First-principles data

1. Zr4NbGa3(210) surface [No. 140]: r2SCAN work function φ 4.01 eV
2. HoSbTe3 [No. 160]: r2SCAN+D4 compression modulus 29 GPa
3. BiIn2Te3 [Immm], interstitial S: r2SCAN+rVV10 binding energy of a single interstitial S atom -0.89 eV, partial atomic volume of a single added S atom 37.1 Å³, change in the cell's net magnetic moment due to a single sulfur interstitial 0.00 μ_B
4. NbGeAs [P4/nmm]: r2SCAN compression modulus 148 GPa
5. Ga2SbAs [I-42d], (102) surface: r2SCAN+rVV10 surface energy 0.75 J/m²
6. Y13Co2 [C2/m]: r2SCAN compression modulus 41 GPa
7. Ca2Cu2Zn15 [R-3m]: r2SCAN+rVV10 shear modulus 46 GPa, modulus of elasticity 118 GPa
8. Sc6AsS3 [No. 11]: r2SCAN particle elongation (Gibbs–Wulff construction) 1, flatness of the equilibrium crystal habit 1.01, fractional area of the dominant set of symmetry-equivalent faces on the Wulff polyhedron 20 %, area-averaged γ of the equilibrium crystal shape (ECS) 1.011 J/m², formation energy of a 5 nm nanoparticle -1.408 eV atom⁻¹, sphericity Ψ of the equilibrium particle shape 0.92
9. CeCoGa(20-1) surface [No. 12], without spin polarization: r2SCAN work function φ 2.45 eV
10. ReGe2 [No. 12], element: Ge, hole: whole: r2SCAN, with a whole hole first-inflection energy of the germanium K absorption edge with a full 1s core hole 11121.3 eV, energy of the first absorption maximum at the germanium K edge in the full-core-hole (FCH) approximation 11125.3 eV, full-core-hole (FCH) Ge 1s photoabsorption cross section at the lowest-energy peak 0.033 Mb, Ge K-edge XANES main peak position with a full core hole 11125.3 eV
11. L21 ScAu2In(111) surface: r2SCAN surface energy 1.07 J/m²
12. wolframite-type ScNbO4 [P2/c]: r2SCAN self-trapped electron level depth 1.18 eV, self-trapping energy EST for electrons 0.40 eV
13. La2Pd2Pb [No. 127]: r2SCAN shear modulus 29 GPa, modulus of elasticity 76 GPa
14. InVO4 [No. 2]: HSE06 calculated VBM–CBM gap 4.88 eV
15. TaNi3Pt4 [No. 139]: r2SCAN ΔHf -0.40 eV atom⁻¹
16. LaAsO3(11-1) surface [No. 11]: the study of adsorption in HSE06+D4 (starting from r2SCAN's structures) OH adsorption energy (HSE06+D4) 1.71 eV